| compound | symmetry | case | method | result | experimental value |
|---|---|---|---|---|---|
| ZrS2 | P21/c | - | DFT-PBEsol | calculated band gap 0.49 eV | ZrS2 (P-3m1): band gap = 1.82 eV |
| monoclinic sodium hydrosulfide | P2_1/m, no. 11 | +5.4% [001]/[010] shear strain | PET-MAD-S 1.6+D3(BJ) (machine-learned potential) | total energy per atom referenced to zero strain 1.422 meV atom⁻¹; stress in shear 0.508 GPa | - |